Calculated properties

CaRh2P2 (I4/mmm); PBEsol; elastic constant C33: 260.5 GPa; elastic constant C44: 79.79 GPa; Poisson's ratio from the Hill-averaged bulk and shear moduli: 0.275; longitudinal sound velocity v_l (polycrystalline): 6.211 km s⁻¹; transverse acoustic velocity v_T in polycrystalline form: 3.460 km s⁻¹; elastic-constant Debye temperature T_D: 462.0 K